Calculated properties

| formula | symmetry | case | method | remark | result |
|---|---|---|---|---|---|
| Co2PdTa4Se12 | C2/m, #12 | r²SCAN meta-GGA geometry, axes labelled c, a, b from longest to shortest | PBEsol + Boltzmann transport with a constant relaxation time | the same calculation in r2SCAN missed its lab check on Hall coefficients for a constant mean free path; without dispersion, so weakly bound layers or chains may lie too far apart; its Fermi surface is small, so slight doping could change this greatly; may not be converged; so anisotropic that a polycrystal's value can lie far from the mean; numerically unsure, as it hardly conducts in one direction | direction-averaged ordinary low-field Hall coefficient RH at 295 K (negative for electrons) -198 ×10⁻¹⁰ m³/C |
| Mg2Pd | Fd-3m | r2SCAN structure | r2SCAN + spin-orbit coupling + Boltzmann transport with a constant relaxation time | the same calculation in r2SCAN missed its lab check on Hall coefficients for a constant mean free path | ordinary Hall effect (OHE) coefficient at 295 K (weak field, negative for electrons) -2.39 ×10⁻¹⁰ m³/C |
| Mg3Pt | P63cm | r2SCAN structure | LAK + Boltzmann transport with a constant mean free path | the same calculation in r2SCAN missed its lab check; may not be converged | low-field ordinary Hall constant at 295 K for a field applied along the a direction (positive if hole-like) 0.544 ×10⁻¹⁰ m³/C; normal Hall coefficient at 295 K in a weak magnetic field parallel to c (negative for n-type conduction) 0.050 ×10⁻¹⁰ m³/C; direction-averaged ordinary low-field Hall coefficient RH at 295 K (negative for electrons) 0.379 ×10⁻¹⁰ m³/C |